Calculated properties

HfCoNi2Si4 (Pm), -1% uniaxial strain along [100] | LAK | electronic density of states near the Fermi level (within about 0.2 eV) 0.447 states/eV per atom
CoSi2 (P6/mmm) | SCAN | electronic density of states near the Fermi level (within about 0.2 eV) 0.884 states/eV per atom | avg. Fermi velocity vF 3.886 10⁵ m/s
GaB₂N₂As (#156), at 5 GPa | DFT-LDA | electronic density of states near the Fermi level (within about 0.2 eV) 0.042 states/eV per atom
ScMg₂ (#194) | GGA-PBEsol | electronic density of states near the Fermi level (within about 0.2 eV) 1.104 states/eV per atom
NiSi2 (P4/mmm) | GGA-PBEsol | electronic density of states near the Fermi level (within about 0.2 eV) 0.362 states/eV per atom | avg. Fermi velocity vF 6.546 10⁵ m/s
TaVN2 (P4/mmm) | WC | electronic density of states near the Fermi level (within about 0.2 eV) 0.725 states/eV per atom | avg. Fermi velocity vF 4.918 10⁵ m/s
Ag6SiSb (Pmm2) | GGA-PBEsol | electronic density of states near the Fermi level (within about 0.2 eV) 0.246 states/eV per atom
TiTaC₂ (#186), at 5 GPa | optB88-vdW | electronic density of states near the Fermi level (within about 0.2 eV) 0.530 states/eV per atom